Calculations on V2C (P-31m) with r2SCAN yield a formation energy of -0.60 eV/atom. Measurements on V2C (phase not stated) find a formation enthalpy of -147.4 kJ/mol.
With RPA@r²SCAN, we obtain for Ti₂PtNiGe₂ (titanium platinum nickel germanide) (R3m) a formation energy of -0.75 eV/atom.
With PBEsol, we obtain for CaAgCdSi₂ (calcium silver cadmium silicide) (I4̄m2) a formation energy of -0.30 eV/atom.
With PET-OMAD-S (machine-learned potential), we obtain for intermetallic AuPd₂Zn (P4/mmm) a formation energy of -0.36 eV/atom.